First-principles data

Calculations on Cu<sub>2</sub>CdGeTe<sub>4</sub> (space group #121) (+0.8% uniaxial strain along [001]) with r2SCAN (remark: doubtful: the gap is so narrow that the bands may be crossed or inverted) yield a theoretical band gap of 0.1 eV.

With optB86b-vdW, we obtain for MgBe<sub>2</sub>S<sub>3</sub> (space group #9) a theoretical band gap of 3.1 eV.

Calculations on Al3PSb2 (space group I-4m2) (at 6 GPa) with HSE06 yield a theoretical band gap of 1.5 eV.

Calculations on Gd<sub>3</sub>ScO (space group #221) (at 1.5 GPa) with PBEsol (remark: not the ground state) yield a theoretical band gap of 0.0 eV.

Calculations on In3AlP2As2 (space group Amm2) with HSE06 yield a theoretical band gap of 1.3 eV.

With HSE06, we obtain for Au<sub>2</sub>S (space group #224) (+1.6% uniaxial strain along [111], other dimensions held) a theoretical band gap of 3.1 eV.

Calculations on HfMoSi (space group Ima2) with HISS yield a theoretical band gap of 0.0 eV.

With PBEsol+DMFT, we obtain for LiScNiSi (space group #216) a theoretical band gap of 0.7 eV.

Calculations on Hf<sub>2</sub>PdSi<sub>2</sub> (space group #71) (at 4.5 GPa) with HSEsol yield a theoretical band gap of 0.0 eV.

With HSEsol, we obtain for SrMgAl2 (space group R3m) a theoretical band gap of 0.0 eV.

Calculations on Cd3Hg3Se2S4 (space group Cm) with HSE06 yield a theoretical band gap of 1.1 eV.

Calculations on ordered Mg<sub>1.5</sub>Zn<sub>0.5</sub>CuSi (space group #156) (on the lattice of Mg3Ir2ZnSi2) with HSE06 yield a theoretical band gap of 0.0 eV.

With LDA (VWN), we obtain for NaAuPbTe<sub>2</sub> (space group #13) a theoretical band gap of 0.9 eV.

With DD-RSH-CAM, we obtain for CdCN<sub>2</sub> (space group #12) a theoretical band gap of 4.5 eV.

With PBE0, we obtain for alpha-V<sub>2</sub>O<sub>5</sub> (+1% biaxial strain in the (001) plane) a theoretical band gap of 4.0 eV. Measurements on unstrained V2O5 (Pmmn) find a band gap of 2.23 eV.

Calculations on ordered MoS<sub>1.25</sub>Se<sub>0.75</sub> (space group #8) with HISS+SOC yield a theoretical band gap of 1.3 eV.